Calculated properties

compound; symmetry; method; result
orthorhombic Fe₄Co₃Ni; Pmmm; r²SCAN+rVV10; "density of states within about 0.4 eV of the Fermi energy 0.679 states/eV per atom; spin polarization near the Fermi level -60.36 %; highest spin moment of any atom 3.106 μB"
tetragonal Ta₂NbSi₂; P4/mbm; SOGGA; density of states within about 0.4 eV of the Fermi energy 0.555 states/eV per atom